First-principles data

According to optB88-vdW//r²SCAN+rVV10, the reaction Ru(tmm)(CO)3 → RuC6H6O2* + CO* (Ru(tmm)(CO)3 = tricarbonyl(trimethylenemethane)ruthenium) at a full inhibitor layer of butanethiol (bound by BuSH → C4H9S* + ½ H2; 5.0 per nm²), less one molecule per cell, on Mo(110) with a (2×1) array of threefold-coordinated O adatoms at a coverage of 0.5 ML (1.82 nm² surface unit cell) (remark: not checked against measurements; the reference layer relaxed to a lower form) has a ΔE_rxn (separated reactants → adsorbed products) of 0.57 eV. At the transition-state theory on ωB97M-V//r²SCAN+rVV10 level, the reaction O-H* + Ir(MeCp)(chd) → O-Ir(chd)* + MeCpH (Ir(MeCp)(chd) = (1,3-cyclohexadiene)(methylcyclopentadienyl)iridium) at a full inhibitor layer of (dimethylamino)trimethylsilane (bound by SiMe3(NMe2) + H* → SiC3H9* + C2H7N; 0.7 per nm²) on methylated a-SiO₂ (SiOCH model) with 2.8 Si-CH₃ and 1.4 OH per nm² (surface cell area 1.45 nm², p = 10 Pa) (remark: not checked against measurements; one patch of a glass that a learned potential made; the slab may have a lower form; with estimated vibrations) shows an Arrhenius E_a of the reaction from the adsorbed state at 250 °C of 2.06 eV, a decadic logarithm of the rate coefficient in s⁻¹ for reaction out of the adsorbed state at 250 °C of -6.6, a log10 k_r (reverse reaction, k_r in s⁻¹) at 250 °C of 7.0, an Arrhenius activation energy of the gaseous product's desorption step, 250 °C of 1.09 eV, a decadic logarithm of the rate constant for release of the gaseous product from the surface in s⁻¹ at 250 °C of 7.8 and a log10 of the fraction of impinging molecules that react at 250 °C of -18.7. According to HSE06-D3(BJ)//r²SCAN+rVV10, the reaction N-H* + RuO4 → N-RuO3(OH)* (with one of the surface's N pulled off it and onto the Ru in the product's settled form) on aminated monoclinic HfO₂(001) surface with 3.8 NH₂ and 3.8 OH groups per nm² (all in bridging sites) (1.06 nm² surface unit cell) (remark: not checked against measurements; the slab has a lower form) has a reaction energy with the products still adsorbed and the surface annealed, referenced to the separated reactants of -1.31 eV. According to transition-state theory on r²SCAN+rVV10, tris(methylcyclopentadienyl)yttrium adsorbed on bare TiN(100) (1.16 nm² cell) (remark: not checked against measurements) has an Arrhenius desorption activation energy of the intact molecule at 250 °C of 1.04 eV, a log10 of the pre-exponential for desorption of the adsorbed molecule without reaction, in s⁻¹, at 250 °C of 18.0, a lg(k_des/s⁻¹), molecular desorption, T = 150 °C of 5.5, a lg(k_des/s⁻¹), molecular desorption, T = 250 °C of 7.9, a lg(k_des/s⁻¹), molecular desorption, T = 350 °C of 9.5 and a lg(k_des/s⁻¹), molecular desorption, T = 450 °C of 10.6. According to HSE06-D3(BJ)//r²SCAN+rVV10, tricarbonyl(trimethylenemethane)ruthenium adsorbed on a full inhibitor layer of aniline (bound by aniline + OH* → C6H6N* + H2O; 2.7 per nm²), less one molecule per cell, on OH-terminated a-MoO₃ (4.1 OH/nm²) as a model for molybdenum native oxide (1.46 nm² surface unit cell) (remark: not checked against measurements; one patch of a glass that a learned potential made) has an E_ads of the molecule (negative = bound) of -1.09 eV. At the rev-vdW-DF2//r²SCAN+rVV10 level, the reaction TiBr4 → TiBr3* + Br* at a full inhibitor layer of (dimethylamino)trimethylsilane (bound by SiMe3(NMe2) → SiC5H14N* + ½ H2; 1.9 per nm²) on Ru(0001) (clean surface) (1.57 nm² surface unit cell) (remark: not checked against measurements; the inhibitors move aside, over an unknown barrier) shows a ΔE_rxn (separated reactants → adsorbed products) of -2.29 eV. According to transition-state theory on optB88-vdW//r²SCAN+rVV10, (2,4-dimethylpentadienyl)(ethylcyclopentadienyl)ruthenium adsorbed on a full inhibitor layer of 3-hexyne (bound by hexyne → C6H9* + ½ H2; 2.7 per nm²) on Cu(111) (clean surface) (surface cell area 1.48 nm², p = 10 Pa) (remark: not checked against measurements; with estimated vibrations) has a base-10 logarithm of the equilibrium fractional coverage of the intact adsorbate at 250 °C, without reactions of -7.9. According to r²SCAN+rVV10, the reaction Hf(OiPr)4 → C12H27HfO4* + H* (by C-H scission, with the H going to the surface's N; Hf(OiPr)4 = tetraisopropoxohafnium) on clean c-TaN(100), distorted (1.54 nm² surface unit cell) (remark: a structure isn't fully relaxed; the ideal slab's distortion is peculiar to this cell) has a d_TS(H–N) of the bond formed in the reaction of 1.21 Å, a d_TS(C–H) of the bond cleaved in the reaction of 1.52 Å and a TS imaginary frequency (lower bound) of 1014 cm-1. At the transition-state theory on HSE06-D3(BJ)//r²SCAN+rVV10 level, the reaction HfCl4 → HfCl3* + Cl* at a full inhibitor layer of (dimethylamino)trimethylsilane (bound by SiMe3(NMe2) + H* → SiC3H9* + C2H7N; 2.8 per nm²) on wz-CoO(0001) with 5.7 bridging OH nm⁻², as a model of the native oxide on cobalt (surface cell area 1.40 nm², p = 10 Pa) (remark: not checked against measurements; a product has no bond to the surface, and might desorb; a surface atom is drawn up, over an unknown barrier; the product can fall back, so it assumes a further step that takes 1 s; with estimated vibrations) shows a base-10 logarithm of the per-site net rate in s⁻¹ at 150 °C, assuming no competing reactions of -13.0, a base-10 logarithm of the per-site net rate in s⁻¹ at 250 °C, assuming no competing reactions of -10.7 and a base-10 logarithm of the per-site net rate in s⁻¹ at 350 °C, assuming no competing reactions of -10.1. At the transition-state theory on optB88-vdW//r²SCAN+rVV10 level, the reaction [C8H18O3P]H* + HfCp(NMe2)3 → [C8H18O3P]Hf(C5H5)(NMe2)2* + HNMe2 (HfCp(NMe2)3 = (cyclopentadienyl)tris(dimethylamido)hafnium) at a full inhibitor layer of octylphosphonic acid (bound by OctPO3H2 → PC8H18O3* + ½ H2; 5.4 per nm²) on W(110) (clean surface) (surface cell area 1.48 nm², p = 10 Pa) (remark: not checked against measurements; from a constrained structure, not a true saddle; with estimated vibrations) shows a decadic logarithm of the rate coefficient in s⁻¹ for reaction out of the adsorbed state at 250 °C of -86.7. According to transition-state theory on r²SCAN+rVV10, the reaction MoCl5 → MoCl4* + Cl* at a full inhibitor layer of (dimethylamino)trimethylsilane (bound by SiMe3(NMe2) + H* → SiC3H9* + C2H7N; 2.8 per nm²) on (0001) facet of wurtzite-type ZnO bearing 5.6 bridging hydroxyl (OH) groups per square nanometer (surface cell area 1.44 nm², p = 10 Pa) (remark: not checked against measurements; from a constrained structure, not a true saddle; the polar slab has an unscreened field; the top may be a constrained point on the way into the layer; with estimated vibrations) has a log10 of the pre-exponential factor for the reaction from the adsorbed state in s⁻¹ at 400 °C of 11.4 and a decadic logarithm of the rate coefficient in s⁻¹ for reaction out of the adsorbed state at 400 °C of 7.5. According to transition-state theory on HSE06-D3(BJ)//r²SCAN+rVV10, the reaction Ge-H* + MoO2Cl2 → Ge-(MoO2Cl2·H)* on H/Si₀.₅Ge₀.₅(100)-(2×1) (two H per dimer, one on each atom) (surface cell area 1.22 nm², p = 10 Pa) (remark: r2SCAN+rVV10 missed its lab check on sticking probabilities; one random arrangement of the alloy; with estimated vibrations) has a decadic logarithm of the rate coefficient in s⁻¹ for reaction out of the adsorbed state at 250 °C of 2.6.